{"compound": "clean (0001) surface of ruthenium", "system": "(ethylcyclopentadienyl)(pyrrolyl)ruthenium adsorbed on a full inhibitor layer of butanethiol (bound by BuSH → C4H9S* + ½ H2; 5.7 per nm²), simulation cell cross-section 1.57 nm²", "method": "transition-state theory on optB88-vdW//r2SCAN+rVV10", "remark": "not checked against measurements; with estimated vibrations", "log10 of the rate constant of molecular desorption in s⁻¹ (150 °C)": 11.1, "log10 of the rate constant of molecular desorption in s⁻¹ (250 °C)": 12.4}